Co$_{2}$Zr$_{3}$Si$_{4}$ (space group C2/m), Mo replacing Zr (Mo$_{Zr}$) (13-fold site), 1 in every 9 substituted by PBEsol => mean density of states in a window of roughly ±0.4 eV centred on E$_{F}$ 0.605 states/eV per atom